TiAlN2 [I41/amd], O trapped at a vacancy of Ti, O next to 1 N and 1 Al, one Al atom moved from its own site to a site of Ti, host N displaced off the lattice sites, including the vacancy's formation, O taken from H2O with release of H2, removed Ti referred to the pure element
functional: RPBE on rescaled r2SCAN geometries
remark: not checked against measurements; a site further from the vacancy may bind it more
solution energy without ZPE correction: 5.36 eV
solution energy with zero-point vibrational energy (ZPVE) evaluated at the r2SCAN level: 5.17 eV

formation of the ZrF2Cl⁺/Cl⁻ ion pair in electron collisions with free ZrF2Cl2 molecules
functional: ωB97M-V//ωB97X-D3(BJ)
remark: not checked against measurements
thermochemical reaction threshold ΔE(0 K): 9.32 eV

hydrogen-free silicon oxycarbide glass with 9 atomic percent carbon (simulated as Si42C10O64), reaction Si-C + H2O → Si-OH + H-C of one molecule with one Si-C bond, reaction at Si having 2 Si–O and 2 Si–C bonds, cleaving a representative 1.89 Å bond to C that is 4-fold coordinated by Si at 84°, 103° and 112° to the cleaved bond
functional: rev-vdW-DF2 on r2SCAN+rVV10 geometries
remark: the same calculation in r2SCAN+rVV10 missed its lab check on reaction energies; the glass is a bond-switching model
reaction energy relative to the gas-phase molecule and the pristine glass (negative = exothermic): -0.12 eV

polar orthorhombic (Pca21) HfO2 with Ba on 3.12% of the cation sites and compensating vacancies on 1.56% of the O sites, clamped to the polar phase's (001) plane at +1% biaxial strain, in its own lowest orientation, one quasi-random Hf31BaO63 cell
functional: LDA
remark: not checked against measurements
minimum pseudocubic lattice parameter: 4.956 angstrom
intermediate edge length of the pseudocubic cell: 5.028 angstrom
longest pseudocubic lattice parameter: 5.254 angstrom

amorphous SiO2 surface with 4.1 F atoms per nm², tricarbonyl(trimethylenemethane)ruthenium adsorbed, 1.45 nm² surface unit cell
functional: transition-state theory on HSE06-D3(BJ)//r2SCAN+rVV10
remark: not checked against measurements; one patch of a glass that a learned potential made; the slab has a lower form
kB T² d ln k_des/dT for molecular desorption at 250 °C: 0.66 eV
log10(k_des/s⁻¹) for molecular desorption at 150 °C: 9.4
log10(k_des/s⁻¹) for molecular desorption at 250 °C: 10.9
log10(k_des/s⁻¹) for molecular desorption at 350 °C: 11.9
log10(k_des/s⁻¹) for molecular desorption at 450 °C: 12.6

CsCl-type NiAl(111) (Al-term.) + 1 Cl(ads) per cell, A = 128 Å² per surface cell
functional: LAK + Boltzmann transport
remark: the same calculation in r2SCAN missed its lab check on pure metals
surface diffuseness 1 − p (0 = fully specular): 0.741
Δρ·d per surface, thick-film limit: 11.75 μΩ cm nm
diffuse scattering cross section per defect: -4.8 Å²
rise in ρd above the clean-surface value, normalised to one defect per nm²: -0.77 μΩ cm nm

Ge(100) (2×1) reconstructed surface with every dimer atom capped by one H, reaction Ge-H* + PCl3 → Ge-Cl* + PHCl2, in-plane cell area 1.28 nm², pressure of the gas 10 Pa
functional: transition-state theory on r2SCAN+rVV10
remark: this method missed its lab check on sticking probabilities
Ea(from adsorbed state, 250 °C) in the Arrhenius rate law: 1.12 eV
log10 of the pre-exponential factor for the reaction from the adsorbed state in s⁻¹ at 250 °C: 12.8
log10[k(250 °C)/s⁻¹] for the adsorbed precursor state reacting: 2.0
log10(k_−1/s⁻¹) for the reverse step at 250 °C: -2.5
log10 of the reaction probability per surface collision at 250 °C: -12.0

bare Cu(111), HfCl4 adsorbed on a full inhibitor layer of 1-octanethiol (bound by OctSH → C8H17S* + ½ H2; 6.1 per nm²), 1.48 nm² cell, gas at 10 Pa
functional: transition-state theory on rev-vdW-DF2//r2SCAN+rVV10
remark: not checked against measurements; with estimated vibrations
log10(equilibrium coverage) of the molecularly adsorbed species at 250 °C, as a fraction of sites and with reactions neglected: -10.7

amorphous HfO2 with 6.7 OH per nm², reaction [C5H13O2Si]* + Hf(MeCp)2Me(OMe) → Me* + [C5H13O2Si]Hf(MeCp)2(OMe)* (Hf(MeCp)2Me(OMe) = methoxo(methyl)bis(methylcyclopentadienyl)hafnium) at a full inhibitor layer of trimethoxy(propyl)silane (bound by Si(nPr)(OMe)3 + H* → SiC5H13O2* + CH4O; 2.5 per nm²), 1.19 nm² cell
functional: rev-vdW-DF2//r2SCAN+rVV10
remark: not checked against measurements; from a constrained structure, not a true saddle; one patch of a glass that a learned potential made
ETS relative to the separated reactants: 2.74 eV
activation barrier relative to the adsorbed state: 3.46 eV

Y-doped zinc-blende Al0.75Sc0.25N (12.5% of cations replaced), fully relaxed, single Al30Sc12Y6N48 SQS
functional: r²SCAN
remark: not checked against measurements
lattice parameter a: 4.602 angstrom

planar-constrained hexagonal h-AlN with 20.8% of the cations replaced by Sc, fully relaxed, single Al38Sc10N48 SQS
functional: LDA
remark: not checked against measurements
relative energy (wurtzite phase = 0): 88.3 meV per formula unit

In dangling bond (backed by two As and two O) near the interface of Al2O3 on In-terminated InAs(001), 1.0 Å into the InAs from interface 1, the upper cation-terminated (001) face of InAs against Al2O3, total charge 0, reaction: In• + H2 → In-H + H
functional: HISS
remark: one path at one site in one model; the released atom ends up bonded, not free; may include a change elsewhere in the stack; a carrier stays in the bands, so the reacting atoms have another charge; not checked against measurements
activation energy of the forward reaction: 1.70 eV
reverse activation energy: 1.00 eV
EFS − EIS: 0.70 eV

amorphous In-Ga-Zn oxide (In:Ga:Zn = 4:1:1), O atom (of a hydroxyl; neighbours In at 2.12 Å (which has 6 O), In at 2.20 Å (6 O), In at 2.38 Å (6 O); H at 0.984 Å; 0.98 Å from the defect) at interstitial H (charge +1; as a hydroxyl; nearest metals In at 2.7 Å, In at 2.7 Å, In at 2.8 Å, In at 3.0 Å and In at 3.1 Å)
functional: r2SCAN with half a core hole
remark: such values missed their lab check; a learned potential made the glass; the structure isn't a minimum in HSE06; includes a lasting rearrangement of the glass
E_onset(with defect) − E_onset(without defect) for the same atom's O K-edge absorption: 2.01 eV
O K-edge XAS spectral centroid relative to that of the same atom in the absence of the defect: 1.69 eV

gaseous AlH2(OiPr), name: dihydrido(isopropoxo)aluminium
functional: binary-encounter-Bethe (BEB) theory on Hartree-Fock orbitals with an ωB97M-V threshold
remark: not checked against measurements
total electron-impact ionization cross section Q_ion(12 eV): 0.271 Å²
total electron-impact ionization cross section Q_ion(15 eV): 1.38 Å²
total electron-impact ionization cross section Q_ion(20 eV): 4.32 Å²
total electron-impact ionization cross section Q_ion(30 eV): 8.62 Å²
total electron-impact ionization cross section Q_ion(50 eV): 12.1 Å²
total electron-impact ionization cross section Q_ion(70 eV): 12.9 Å²

wurtzite CoO(0001) with 5.7 bridging OH per nm² (a model of native cobalt oxide), reaction O-H* + Hf(NMe2)4 → O-Hf(NMe2)3* + HNMe2 (Hf(NMe2)4 = tetrakis(dimethylamido)hafnium) at a full inhibitor layer of aniline (bound by aniline + OH* → C6H6N* + H2O; 3.6 per nm²), less one molecule per cell,, 1.40 nm² surface unit cell
functional: r2SCAN+rVV10
remark: not checked against measurements; other bonds change too; the reference layer relaxed to a lower form
reaction energy from the separated reactants to the adsorbed products: -0.92 eV
E(separated products) − E(separated reactants): -1.15 eV

monoclinic ZrO2, space group P21/c, doped with strontium (6.25% of cation sites) and containing 3.12% compensating oxygen vacancies, fully relaxed, single Zr30Sr2O62 SQS
functional: LDA
remark: not checked against measurements
direction-averaged optical permittivity: 5.15

surface reaction CH3CH2OH_ads → CH3CHOH_ads + H_ads on Rh(111) with 6.0 × 10¹⁴ cm⁻² of preadsorbed Cl, 1.01 nm² surface supercell
functional: rev-vdW-DF2
remark: this method missed its lab check on clean surfaces' barriers
Ea from the adsorbed reactant: 0.80 eV
reverse barrier referenced to the products adsorbed separately: 0.54 eV
change in transition-state energy from the clean surface, with both energies relative to the gas: 0.04 eV

reaction Mo((CH3)3CN)(NH)* → Mo((CH3)3CN)N* + H* on Mo/N-terminated β-Mo2N(001)
functional: optB88-vdW//rev-vdW-DF2
remark: the same calculation in rev-vdW-DF2 missed its lab check; the program warned about an electronic state
Ea from the adsorbed reactant: 1.50 eV

amorphous InGaO_x (In/Ga = 1/5), O atom (bonded to 3 Ga at 1.85 to 1.89 Å), defect-free, melt-quenched sample 2
functional: r²SCAN
remark: such values missed their lab check; a learned potential made the glass
C_Q(¹⁷O): 4.53 MHz
EFG asymmetry parameter η: 0.78

ligand exchange between TaI5 and SiH3N(CH3)2 to give Ta(N(CH3)2)I4 and SiH3I in the gas phase
functional: ωB97X-D3(BJ)
entropy of reaction at 298 K and 1 bar: 2.3 J/(mol K)
ZPE contribution to the enthalpy of reaction: -0.6 kJ mol⁻¹

wurtzite GaN [P6_3mc, No. 186], Nb dopant on a Ga site (Nb_Ga), q = +2, defect density 1×10²⁰ cm⁻³, without phonon-carrier scattering
functional: r2SCAN + T-matrix and Boltzmann transport
remark: this method missed its lab check on dopants that give free carriers
mean inverse phonon lifetime at 1 THz from the defect mass difference alone: 0.0052 ns⁻¹
mean inverse phonon lifetime at 1.5 THz from the defect mass difference alone: 0.028 ns⁻¹
mean inverse phonon lifetime at 2 THz from the defect mass difference alone: 0.10 ns⁻¹
mean inverse phonon lifetime at 3 THz from the defect mass difference alone: 0.76 ns⁻¹
mean inverse phonon lifetime at 4 THz from the defect mass difference alone: 5.9 ns⁻¹
mean inverse phonon lifetime at 6 THz from the defect mass difference alone: 9.2 ns⁻¹

amorphous In-Ga-Zn oxide (In:Ga:Zn = 2:1:1), O atom (bonded to 1 Ga and 2 Zn at 1.81 to 1.98 Å), defect-free, quenched sample 3
functional: r²SCAN
remark: such values missed their lab check; a learned potential made the glass; the sign means little, as η is near 1
C_Q(¹⁷O): 4.23 MHz
EFG asymmetry parameter η: 0.99

hexagonal La2O3 [P-3m1], Zn on La's site, net spin 1 μB at charge -2 and 0 μB at charge -3
functional: DD-r2SCAN
remark: one charge is never the lowest (negative U); such barriers missed their lab check, and real ones can be far lower
classical e⁻ capture barrier (CCD curve crossing, q_initial = -2): 0.01 eV
electron capture barrier from Marcus theory (initial charge state -2): 0.02 eV

an isolated pair of neutral Fe and Hf atoms, lowest electronic state found, relative to the separate atoms
functional: scalar-relativistic r2SCAN
remark: not checked against measurements; lacks spin-orbit coupling, which matters here
interaction energy at a separation of 1 Å: 117.3 eV
interaction energy at a separation of 1.1 Å: 67.20 eV
interaction energy at a separation of 1.2 Å: 37.43 eV
interaction energy at a separation of 1.3 Å: 19.62 eV
interaction energy at a separation of 1.4 Å: 9.146 eV
interaction energy at a separation of 1.5 Å: 3.199 eV

BCl on Mo(110) with 23.2 preadsorbed B atoms per nm², 1.12 nm² surface supercell
functional: optB88-vdW//rev-vdW-DF2
remark: the same calculation in rev-vdW-DF2 missed its lab check on clean surfaces
formation energy relative to BH3(g), HCl(g) and H2(g): -2.41 eV
shift in adsorption energy vs. the clean surface (positive if weaker): -0.09 eV

pristine TiN(100), C atom (bonded to 2 H, O and C) of intact adsorbed SiMe3(OEt), at a coverage of 0.86/nm²
functional: PBEsol ΔSCF on r2SCAN+rVV10 geometries
remark: not checked against measurements; the hole is probably overscreened in this small cell
core-level C 1s binding-energy shift (relative to C bonded to 2 H, O and C in gaseous SiMe3(OEt), after adding the adsorbate-free surface's work function): -1.34 eV

two-atom system of uncharged Zn and Bi in free space, lowest state found, referenced to the free atoms
functional: scalar-relativistic MP2
remark: not checked against measurements; lacks spin-orbit coupling, which matters here
interaction energy at a separation of 1.1 Å: 131.5 eV
interaction energy at a separation of 1.2 Å: 83.29 eV
interaction energy at a separation of 1.3 Å: 53.26 eV
interaction energy at a separation of 1.4 Å: 34.36 eV
interaction energy at a separation of 1.5 Å: 22.27 eV
interaction energy at a separation of 1.6 Å: 14.43 eV

W [Im-3m, No. 229], free-standing wire, 0.47 nm across and running along [111],, 3 atoms in one repeat length
functional: PBEsol + non-self-consistent spin-orbit coupling on rescaled r2SCAN geometries
remark: functionals differ widely on its moments
density of states at the Fermi level: 1.95 states/(eV atom)

rutile SnO2, Fe dopant on a Sn site (Fe_Sn), charge -1, spin 5/2, about D2h symmetry, nucleus: Sn with 6 O at 2.04 to 2.09 Å, 3.16 Å from the atom with the most spin, mean of 2 alike
functional: r2SCAN on HSE06 geometries
net spin within the atom's Voronoi cell: 0.004 electrons

c-Si, complex formed by a N interstitial and a substitutional As impurity (N_i–As_Si), charge +1, spin 1/2, about C1 symmetry, nucleus: Si with 4 Si at 2.36 to 2.45 Å, 5.67 Å from the atom with the most spin
functional: r2SCAN on HSE06 geometries
remark: this charge is never the stable one
net spin within the atom's Voronoi cell: 0.066 electrons

two-atom system of uncharged He and Si in free space, lowest state found, referenced to the free atoms
functional: scalar-relativistic PBE0
remark: not checked against measurements
interaction energy at a separation of 1.2 Å: 3.531 eV
interaction energy at a separation of 1.3 Å: 2.333 eV
interaction energy at a separation of 1.4 Å: 1.583 eV
interaction energy at a separation of 1.5 Å: 1.098 eV
interaction energy at a separation of 1.6 Å: 0.773 eV
interaction energy at a separation of 1.8 Å: 0.388 eV

wurtzite BeO, Mg dopant on a Be site (Mg_Be), q = -2, defect density 1×10²⁰ cm⁻³, without phonon-carrier scattering
functional: PBEsol (partly with r2SCAN force constants) + T-matrix and Boltzmann transport
remark: the same calculation in r2SCAN missed its lab check on dopants that give free carriers; the defect's scattering is probably a little low
defect contribution to the mean phonon scattering rate at 3 THz: 55 ns⁻¹
defect contribution to the mean phonon scattering rate at 4 THz: 360 ns⁻¹
defect contribution to the mean phonon scattering rate at 6 THz: 190 ns⁻¹
defect contribution to the mean phonon scattering rate at 8 THz: 270 ns⁻¹
defect contribution to the mean phonon scattering rate at 12 THz: 230 ns⁻¹
defect contribution to the mean phonon scattering rate at 16 THz: 240 ns⁻¹